Calculated properties

clean Cu(111), reaction [C8H20NSi]* + HfCp(NMe2)3 → NMe2* + [C8H20NSi]Hf(C5H5)(NMe2)2* (HfCp(NMe2)3 = (cyclopentadienyl)tris(dimethylamido)hafnium) at a full inhibitor layer of butyl(dimethylamino)dimethylsilane (bound by SiMe2(nBu)(NMe2) → SiC8H20N* + ½ H2; 1.3 per nm²), less one molecule per cell,, 1.48 nm² cell, gas at 10 Pa
functional: transition-state theory on rev-vdW-DF2//r2SCAN+rVV10
remark: not checked against measurements; from a constrained structure, not a true saddle; with estimated vibrations
log10 of the surface reaction rate constant relative to the adsorbed state, k in s⁻¹, T = 250 °C: -12.9

3C-SiC (F-43m) with Sn on 1.56% of the C sites (7.6×10²⁰ cm⁻³), periodic array of neutral dopants, at the undoped r2SCAN lattice, no spin-orbit coupling
functional: HSE06 on r2SCAN geometries
remark: not checked against measurements
calculated mean energy of the second-lowest Sn p level in the gap (above the valence band edge): 1.10 eV
calculated bottom of the second-lowest Sn p level in the gap (above the valence band edge): 1.00 eV
calculated top of the second-lowest Sn p level in the gap (above the valence band edge): 1.22 eV
filling of the second-lowest Sn p level in the gap: 100 %
share on Sn of the second-lowest Sn p level in the gap: 32 %